Calculated properties

At the LAK on r²SCAN geometries level, an In atom (bonded to 5 O; 3.91 Å from the defect) at interstitial H (charge -1; as H on metal; nearest metals Zn at 1.6 Å, Zn at 1.7 Å, Ga at 3.7 Å, In at 3.8 Å and Zn at 3.9 Å) in InGaZnO4 (amorphous, low density, 4.75 g/cm³) (remark: such values missed their lab check, which had only other elements; a learned potential made the glass; usually not the lowest form at this charge; includes a lasting rearrangement of the glass) shows a quadrupole coupling C_Q of ¹¹⁵In of 55 MHz.